## trigonal ordered InP0.5As0.5 (P3m1)
GGA-PBE results
bulk modulus: 53 GPa

## corundum-type In2O3 (R-3c)
GGA-PBEsol results
average electron effective mass: 0.15 m_0
lab value: In2O3 (Ia-3): electron mass = 0.3 m_e (crystalline)